Simulation summary

1. Sr2AgGe2Si (space group Fmmm): r2SCAN meta-GGA interband ε2 (0.5 eV) 12, interband ε2 (0.75 eV) 18, interband ε2 (1 eV) 16, interband ε2 (1.25 eV) 11, interband ε2 (1.5 eV) 9.9, interband ε2 (2 eV) 16
2. NpAg₂Ba₂S₅ (space group C2/m, #12): r2SCAN+rVV10 other spins edge below the valence band top 0.10 eV, other spins edge above the conduction band bottom 0.76 eV
3. CaRh2Bi2 (space group P21/m): r2SCAN meta-GGA volume 23.5 Å³/atom
4. Al₂ErGe₂ (space group P3̄m1, #164): r2SCAN meta-GGA (remark: metallic, and in good metals electrons carry most of the heat) electronic thermal conductivity by Wiedemann Franz at 300 K 43 W/(m K), bulk over shear modulus 1.98, longitudinal sound speed 4.73 km/s, transverse sound speed 2.60 km/s, mean sound speed 2.90 km/s, Debye temperature 316 K, minimum lattice thermal conductivity 0.74 W/(m K)
5. Ag₄YSi₂ (space group Cmmm, #65): r2SCAN meta-GGA absorption of a small sphere in water (400 to 700 nm) 22 μm²/μm³, absorption of a small sphere in water (700 to 1350 nm) 5.7 μm²/μm³
6. GaNiV₂ (space group Immm, #71): r2SCAN meta-GGA plasma frequency 3.78 eV, rms Fermi velocity 3.29 ×10⁵ m/s, resistivity times mean free path 12.6 ×10⁻¹⁶ Ω m², lowest plasma frequency 2.47 eV, highest plasma frequency 4.69 eV, resistivity times mean free path along best axis 8.17 ×10⁻¹⁶ Ω m²
7. CaMgAuIn (space group Amm2): r2SCAN meta-GGA shear modulus 22.9 GPa, Young's modulus 60.5 GPa, Poisson ratio 0.32, density 6.64 g/cm³, hydrostatic bulk modulus 55.4 GPa, universal anisotropy index 1.9
8. Au₄Ba₃Si₄ (space group C2/m, #12): r2SCAN meta-GGA plasma frequency 3.15 eV, rms Fermi velocity 4.26 ×10⁵ m/s, resistivity times mean free path 22.3 ×10⁻¹⁶ Ω m², lowest plasma frequency 2.82 eV, highest plasma frequency 3.72 eV, resistivity times mean free path along best axis 16.8 ×10⁻¹⁶ Ω m²
9. RbAsBrF₃ (space group P1̄, #2): r2SCAN meta-GGA computed least direct gap 4.57 eV
10. Rh₂CaP₂ (space group P3₂21, #154): r2SCAN meta-GGA mean Bader basin volume (Ca) 13.7 Å³, mean Bader basin volume (Rh) 19.1 Å³, mean Bader basin volume (P) 18.1 Å³
11. LaPtGe2 (space group Cmcm): r2SCAN meta-GGA (remark: metallic, and in good metals electrons carry most of the heat) electronic thermal conductivity by Wiedemann Franz at 300 K 25 W/(m K), bulk over shear modulus 2.21, longitudinal sound speed 4.26 km/s, transverse sound speed 2.26 km/s, mean sound speed 2.53 km/s, Debye temperature 272 K, minimum lattice thermal conductivity 0.64 W/(m K)
12. Ca2Pt2Cu (space group C2/c): r2SCAN meta-GGA colour CIELAB (L*) 73, colour CIELAB (a*) 2, colour CIELAB (b*) 0.00, colour CIELAB (C*) 2
13. NaAm(CO3)2 (space group Pmc21): r2SCAN meta-GGA electron effective mass 8.60 m_e
14. In₃La₇N₂ (space group Cmmm, #65): r2SCAN meta-GGA states at the Fermi level 0.71 per eV per atom
15. In₂PbSrI₆ (space group R3, #146): r2SCAN+rVV10 formation energy -0.94 eV/atom
16. Al₄Pd₅Ta (space group P4/mmm, #123): r2SCAN meta-GGA bulk modulus 183 GPa